DFT results

LaPt2Sn2 (P21/m) was studied in r2SCAN, where its formation energy from the elements equals -0.8 eV/atom.